{"compound": "Nd₄InTe₂S", "space_group": "I4/mmm", "system": "in the La₄InTe₂S lattice", "method": "DFT (PBEsol)", "density of states within about 0.2 eV of the Fermi level [states/eV per atom]": 3.449, "spin polarisation near the Fermi level [%]": 77.25, "largest spin moment on one atom [μB]": 3.205}
{"compound": "LaY₂RhPd₂Al₃", "space_group": "Amm2", "system": "uniaxial strain ∥ [001]: +1.5%", "method": "DFT (PBEsol)", "density of states within about 0.2 eV of the Fermi level [states/eV per atom]": 0.674}
{"compound": "CrMnSe₄", "space_group": "C2/m", "method": "rVV10", "density of states within about 0.2 eV of the Fermi level [states/eV per atom]": 0.393, "spin polarisation near the Fermi level [%]": 63.15, "shear modulus (Hill average) [GPa]": 20.47, "Young's modulus (Hill average) [GPa]": 53.31, "largest spin moment on one atom [μB]": 3.026, "Poisson's ratio (Hill average)": 0.302}
{"compound": "MgPd₅Al₄", "space_group": "P4/mmm", "system": "-1% (100) biaxial strain", "method": "DFT-LDA", "density of states within about 0.2 eV of the Fermi level [states/eV per atom]": 0.335}
{"compound": "NaLaPb₂O₆", "space_group": "P4/mmm", "method": "WC", "density of states within about 0.2 eV of the Fermi level [states/eV per atom]": 0.216}
{"compound": "CoCu₂Al₄", "space_group": "C2/m", "system": "+3% (001) biaxial strain", "method": "DFT (PBEsol)", "density of states within about 0.2 eV of the Fermi level [states/eV per atom]": 0.532, "energy relative to the unstrained cell [meV/atom]": 10.20, "mean in-plane stress, positive in tension [GPa]": 2.919}
{"compound": "TiCoCuNi", "space_group": "F-43m", "method": "r²SCAN+SOC", "remark": "doubtful: a missing or small moment may come from starting with too little spin, or none", "density of states within about 0.2 eV of the Fermi level [states/eV per atom]": 0.848}
{"compound": "Pd₅Ag₂Te", "space_group": "I4mm", "system": "+2.4% [001] uniaxial strain, lateral dimensions fixed", "method": "DFT (r2SCAN)", "density of states within about 0.2 eV of the Fermi level [states/eV per atom]": 0.413, "energy relative to the unstrained cell [meV/atom]": 5.182, "uniaxial stress, positive in tension [GPa]": 3.937}